Task: estimate the r2SCAN result for BaNd₂Sc₂O₇ [P4₂/mnm].
Answer: rms displacement of Ba along c at 298 K 0.078 angstrom, 298 K rms displacement ⟨u_⊥c²⟩^(1/2) of barium atoms 0.085 angstrom, rms displacement of Nd along c at 298 K 0.060 angstrom, 298 K rms displacement ⟨u_⊥c²⟩^(1/2) of neodymium atoms 0.068 angstrom, rms displacement of Sc along c at 298 K 0.070 angstrom and 298 K rms displacement ⟨u_⊥c²⟩^(1/2) of scandium atoms 0.058 angstrom

Q: What does r2SCAN give for KNO₃-IV?
A: The rms vibrational amplitude of K in the a direction at 298 K is 0.157 angstrom, the b-axis RMS displacement of K at 298 K is 0.136 angstrom, the rms displacement of K along c at 298 K is 0.144 angstrom, the rms vibrational amplitude of N in the a direction at 298 K is 0.133 angstrom, the b-axis RMS displacement of N at 298 K is 0.135 angstrom and the rms displacement of N along c at 298 K is 0.132 angstrom.

Q: What does r2SCAN give for Nb₃SiC [Cmcm]?
A: The rms vibrational amplitude of C in the a direction at 298 K is 0.064 angstrom, the b-axis RMS displacement of C at 298 K is 0.063 angstrom and the rms displacement of C along c at 298 K is 0.062 angstrom.

Q: What does r2SCAN give for double perovskite Sr₂NdBiO₆?
A: The rms vibrational amplitude of Bi in the a direction at 298 K is 0.059 angstrom, the b-axis RMS displacement of Bi at 298 K is 0.057 angstrom, the rms displacement of Bi along c at 298 K is 0.058 angstrom, the rms vibrational amplitude of O in the a direction at 298 K is 0.098 angstrom, the b-axis RMS displacement of O at 298 K is 0.098 angstrom and the rms displacement of O along c at 298 K is 0.102 angstrom.

Q: What does r2SCAN give for GaSbO4 [I41md]?
A: The rms displacement of Ga along c at 298 K is 0.051 angstrom, the 298 K rms displacement ⟨u_⊥c²⟩^(1/2) of gallium atoms is 0.064 angstrom, the rms displacement of Sb along c at 298 K is 0.045 angstrom, the 298 K rms displacement ⟨u_⊥c²⟩^(1/2) of antimony atoms is 0.052 angstrom, the rms displacement of O along c at 298 K is 0.060 angstrom and the 298 K rms displacement ⟨u_⊥c²⟩^(1/2) of oxygen atoms is 0.074 angstrom.

Task: estimate the r2SCAN result for OsAl2 [I4/mmm].
Answer: rms displacement of Os along c at 298 K 0.054 angstrom, 298 K rms displacement ⟨u_⊥c²⟩^(1/2) of osmium atoms 0.045 angstrom, rms displacement of Al along c at 298 K 0.060 angstrom and 298 K rms displacement ⟨u_⊥c²⟩^(1/2) of aluminum atoms 0.065 angstrom

Task: estimate the r2SCAN+U result for BaCaVO(PO4)2 [P21/c].
Answer: rms vibrational amplitude of V in the a direction at 298 K 0.071 angstrom, b-axis RMS displacement of V at 298 K 0.069 angstrom, rms displacement of V along c at 298 K 0.081 angstrom, rms vibrational amplitude of P in the a direction at 298 K 0.080 angstrom, b-axis RMS displacement of P at 298 K 0.072 angstrom and rms displacement of P along c at 298 K 0.079 angstrom

Task: estimate the r2SCAN result for Hf₂ZrNi₄Bi₄ [I-42m].
Answer: rms displacement of Bi along c at 298 K 0.073 angstrom and 298 K rms displacement ⟨u_⊥c²⟩^(1/2) of bismuth atoms 0.074 angstrom

Q: What does r2SCAN give for β-GaO(OH)?
A: The rms vibrational amplitude of Ga in the a direction at 298 K is 0.056 angstrom, the b-axis RMS displacement of Ga at 298 K is 0.065 angstrom, the rms displacement of Ga along c at 298 K is 0.062 angstrom, the rms vibrational amplitude of O in the a direction at 298 K is 0.067 angstrom, the b-axis RMS displacement of O at 298 K is 0.067 angstrom and the rms displacement of O along c at 298 K is 0.067 angstrom.

Task: estimate the r2SCAN result for InHfTaO₆ [P-31c].
Answer: rms displacement of In along c at 298 K 0.063 angstrom, 298 K rms displacement ⟨u_⊥c²⟩^(1/2) of indium atoms 0.065 angstrom, rms displacement of Hf along c at 298 K 0.081 angstrom, 298 K rms displacement ⟨u_⊥c²⟩^(1/2) of hafnium atoms 0.059 angstrom, rms displacement of Ta along c at 298 K 0.069 angstrom and 298 K rms displacement ⟨u_⊥c²⟩^(1/2) of tantalum atoms 0.057 angstrom

Q: What does r2SCAN+U give for MnTi(BO₃)₂ [R-3]?
A: The rms displacement of O along c at 298 K is 0.086 angstrom and the 298 K rms displacement ⟨u_⊥c²⟩^(1/2) of oxygen atoms is 0.068 angstrom.

Q: What does r2SCAN+rVV10 give for Li₂HgGeSe₄ [I-42m]?
A: The rms displacement of Li along c at 298 K is 0.158 angstrom, the 298 K rms displacement ⟨u_⊥c²⟩^(1/2) of lithium atoms is 0.161 angstrom, the rms displacement of Hg along c at 298 K is 0.197 angstrom, the 298 K rms displacement ⟨u_⊥c²⟩^(1/2) of mercury atoms is 0.151 angstrom, the rms displacement of Ge along c at 298 K is 0.117 angstrom and the 298 K rms displacement ⟨u_⊥c²⟩^(1/2) of germanium atoms is 0.108 angstrom.

Q: What does r2SCAN give for BaCu(CO₃)F₂ [P6₃/m]?
A: The rms displacement of Ba along c at 298 K is 0.088 angstrom, the 298 K rms displacement ⟨u_⊥c²⟩^(1/2) of barium atoms is 0.096 angstrom, the rms displacement of Cu along c at 298 K is 0.086 angstrom, the 298 K rms displacement ⟨u_⊥c²⟩^(1/2) of copper atoms is 0.100 angstrom, the rms displacement of C along c at 298 K is 0.090 angstrom and the 298 K rms displacement ⟨u_⊥c²⟩^(1/2) of carbon atoms is 0.079 angstrom.

Q: What does r2SCAN+rVV10 give for Bi₈Se₉ [R-3m]?
A: The rms displacement of Bi along c at 298 K is 0.142 angstrom, the 298 K rms displacement ⟨u_⊥c²⟩^(1/2) of bismuth atoms is 0.112 angstrom, the rms displacement of Se along c at 298 K is 0.118 angstrom and the 298 K rms displacement ⟨u_⊥c²⟩^(1/2) of selenium atoms is 0.101 angstrom.

Task: estimate the r2SCAN+rVV10 result for Ba₆TeS₅ [C2/m].
Answer: rms vibrational amplitude of S in the a direction at 298 K 0.110 angstrom, b-axis RMS displacement of S at 298 K 0.110 angstrom and rms displacement of S along c at 298 K 0.111 angstrom

Task: estimate the r2SCAN+U result for Bi₁₂FeO₂₀ [I222].
Answer: rms vibrational amplitude of O in the a direction at 298 K 0.120 angstrom, b-axis RMS displacement of O at 298 K 0.117 angstrom and rms displacement of O along c at 298 K 0.112 angstrom